DFT results

formula & space group & functional & magnetic moment [Bohr magnetons per atom] \\
\hline
Cu3As2 (copper arsenide) & P2/m & r2SCAN+rVV10 & 0.00 \\
Sc2Pd5Bi3 intermetallic & Cm & r2SCAN+rVV10 & 0.00 \\
MgAlBO4 & Pnma & r2SCAN+rVV10 & 0.00 \\
ScAlTiO5 & Pnma & r²SCAN & 0.00 \\
ZrNbMn3Al intermetallic & P63mc & r²SCAN & 0.00 \\
LaHf4Mo2 intermetallic & Cmmm & r²SCAN & 0.00 \\
ScNi2Al & Fm-3m & r²SCAN & 0.00 \\
InMo2N3 & P63/mmc & r²SCAN & 0.00 \\
MgNiAl2O6 (magnesium nickel aluminum oxide) & R-3 & r²SCAN & 0.00 \\
Zr2OSe3 & C2/m & r2SCAN+rVV10 & 0.00 \\
BaSbS3 & P21/c & vdW-DF-cx & 0.00 \\
CsAu intermetallic & I41md & r²SCAN & 0.00 \\